[r²SCAN] IrNiSb(101̄2) slab (P6₃/mmc), without spin polarization (remark: perhaps lowered by a distortion): surface energy = 0.49 J/m²